First-principles data

We ran SCAN on rutile niobium(IV) oxide and found that its electronic density of states near the Fermi level (within about 0.4 eV) is 0.429 states/eV per atom.
We ran mBEEF on Cr3Fe3N2 [#149] (2 + 2 superlattice) (remark: doubtful: it includes the strain energy of another functional's geometry) and found that its formation energy is 0.05 eV per atom.